DFT results

compound; case; method; largest chlorine–zirconium–oxygen bond angle [degrees]
gaseous ZrCl3(OSiMe3)⁺; doublet, cation of: trichloro(trimethylsiloxo)zirconium; ωB97X-D3(BJ); 109